DFT results

According to DFT (PBEsol), Pb$_{2}$FeNbO$_{6}$ (P4/mmm) (on the lattice of Ba2FeNbO6) has a density of states within about 0.2 eV of the Fermi energy of 0.241 states/eV per atom, a spin polarisation of the electronic states near the Fermi level of -47.82 % and a largest local magnetic moment (spin contribution) of 3.357 Bohr magnetons. In experiments on unstrained PbFe0.5Nb0.5O3 (alloy, rhombohedral perovskite, R3), the ordered moment is 2.55 μB (polycrystal, for Fe, 4.2 K, neutron diffraction).
According to PET-MAD-S 1.6 (machine-learned potential), PbCdTe$_{2}$ (R-3m) has a Hill shear modulus of 17.76 GPa, a modulus of elasticity (Hill average) of 46.88 GPa, an elastic modulus C$_{11}$ of 65.56 GPa, an elastic modulus C$_{12}$ of 33.67 GPa, an elastic modulus C$_{13}$ of 32.30 GPa and an elastic modulus C$_{33}$ of 63.25 GPa.